Compound; Symmetry; Case; Theory; Remark; Result
NiSi2; -; (113) surface, fluorite structure, unreconstructed, terrace ending in a whole Si-Ni-Si layer, vicinal to (111), second lowest-energy edge termination in PBEsol at midway chemical potentials, whose least coordinated atom is Si with 5 neighbours, with 1 more Si atom per period than the crystal and its terraces would have; r2SCAN+rVV10 on rescaled PBEsol geometries; not checked against measurements; γ_surf (chemical potentials midway between the pure elements' limits) 1.9 J m⁻²
interstitial H near the interface of pseudomorphic Ge on Si(001); -; 2.7 Å into the Si from interface 1, bonded to 1 Ge + 1 Si at charge +1, bonded to 1 Si at charge -1; hybrid DFT (HSE06); "one site in one model; a metastable level; its depth differs with its charge; this method missed its lab check; includes rebonding"; "vertical (Franck–Condon) transition level from charge state +1 to 0, above E_V of Ge 0.16 eV; Franck-Condon relaxation energy in charge state 0 after the vertical transition from +1 0.12 eV; vertical (Franck–Condon) transition level from charge state 0 to +1, above E_V of Ge -0.03 eV; Franck-Condon relaxation energy in charge state +1 after the vertical transition from 0 0.08 eV; ΔQ = (Σ m_i ΔR_i²)^½ between charge states +1 and 0 7.4 amu^½ Å"
F* on a-Ta2O5, OH density 4.7 nm⁻²; -; θ = 0.79 nm⁻²; rev-vdW-DF2//r2SCAN+rVV10; "not checked against measurements; one small patch, and a learned potential made the glass; the surface is metastable, as it has a lower form"; "E_ads (negative for stable adsorption) -2.71 eV; adsorption energy E_ads, with ½ E(F2) as the adsorbate reference -1.54 eV"
a-In–Ga–Zn–O with cation ratio In:Ga:Zn = 2:1:1; -; In atom (bonded to 5 O at 2.08 to 2.17 Å), defect-free quenched configuration #2; HSE06 on r2SCAN geometries; "such values missed their lab check, which had only other elements; a learned potential made the glass; the sign means little, as η is near 1"; ¹¹⁵In NQCC (C_Q) 145 MHz
the gas-phase abstraction Sc(MeCp)3 + H → Sc(cyclo[C(CH2)CHCHCHCH])(MeCp)2 + H2; -; -; transition-state theory with Eckart tunneling on ωB97M-V//ωB97X-D3(BJ); not checked against measurements; "log10 P_rxn (per collision, T = 100 °C, high-pressure limit) -6.0; log10 P_rxn (per collision, T = 200 °C, high-pressure limit) -5.3; log10 P_rxn (per collision, T = 300 °C, high-pressure limit) -4.8; log10 P_rxn (per collision, T = 400 °C, high-pressure limit) -4.5"
P21/c ZrO2 co-doped with 6.25% La and 6.25% Y on the cation sublattice, charge-compensated by vacancies on 3.12% of O sites; -; stress-free, Zr28La2Y2O62 SQS supercell, one configuration; DFT (LDA); not checked against measurements; computed band gap E_g (counting any defect levels) 3.7 eV
Pca2₁ HfO2 with an uncompensated oxygen-vacancy concentration of 3.12% of the O sublattice; -; Hf32O62 cell relaxed to zero stress, spatially uniform P reversal passing through the tetragonal configuration; r2SCAN+rVV10; -; "average relative displacement of anions and cations on polarization reversal 0.603 angstrom; effective charge per anion over the polarization reversal path -1.94 e"
a-In–Ga–Zn–O with cation ratio In:Ga:Zn = 10:1:1; -; "In atom (bonded to 6 O; to 7 O without the defect; 2.31 Å from the defect) at an O vacancy (charge +2; the missing O was bonded to 3 In and 1 Zn; nearest metals Zn at 2.1 Å, In at 2.2 Å, In at 2.3 Å, In at 2.3 Å and Ga at 3.4 Å)"; HSE06 on r2SCAN geometries; "such values missed their lab check, which had only other elements; a learned potential made the glass"; ¹¹⁵In NQCC (C_Q) 118 MHz
a-In–Ga–Zn–O with cation ratio In:Ga:Zn = 1:4:1; -; "Ga atom (bonded to 4 O; 3.52 Å from the defect) at an O vacancy (charge +2; the missing O was bonded to 3 Ga; nearest metals Ga at 2.0 Å, Ga at 2.1 Å, Ga at 2.2 Å, Ga at 2.9 Å and Ga at 3.5 Å)"; DFT (r2SCAN); "not checked against measurements; a learned potential made the glass; includes a lasting rearrangement of the glass; without the cell's charged background, about 0.2 eV higher per unit of positive charge; with the core hole its sign may differ"; "ΔE_B(Ga 1s, initial state) with respect to the pristine-film Ga average 0.76 eV; defect-induced initial-state shift in the Ga 1s binding energy of the same atom 0.24 eV"
Rh; Fm-3m; randomly placed interstitial B atoms, 12.0 defects per 100 lattice sites; DFT (PBEsol); -; "minimum interatomic distance r_min for B-B pairs 2.61 angstrom; d_min(B–Rh) 1.94 angstrom; minimum interatomic distance r_min for Rh-Rh pairs 2.52 angstrom"
one Zr atom on free-standing monolayer 1H-MoS2 with a vacancy of one Mo and all its six S neighbours; -; where it lands; r2SCAN+rVV10; -; "Bader charge on the Zr atom 1.57 e; site-projected moment of Zr (Hirshfeld scheme) 0.10 μB; total magnetisation 2 μB; shortest Zr–S interatomic distance 2.66 angstrom; shortest Zr–Mo interatomic distance 3.03 angstrom"
a-InGaZnO4 at a low density of 5.53 g/cm³; -; random atom, pristine; r2SCAN ΔSCF; "not checked against measurements; a learned potential made the glass"; "chemical shift of the O 1s binding energy with respect to its average in the defect-free film, averaged over the 4 O atoms bound to 1 Ga and 3 Zn 0.18 eV; chemical shift of the O 1s binding energy with respect to its average in the defect-free film, averaged over the 4 O atoms bound to 2 In and 1 Ga -0.09 eV; mean O 1s core-level binding-energy shift over the 5 sites bonded to 2 In, 1 Ga and 1 Zn (relative to the O mean in the defect-free film) 0.17 eV; chemical shift of the O 1s binding energy with respect to its average in the defect-free film, averaged over the 5 O atoms bound to 2 In and 2 Zn -0.24 eV; average O 1s binding energy shift of the 4 O atoms coordinated by 4 In, with respect to the O average in the defect-free film -0.11 eV; chemical shift of the O 1s binding energy with respect to its average in the defect-free film, averaged over the 6 O atoms bound to 1 In and 2 Ga 0.13 eV"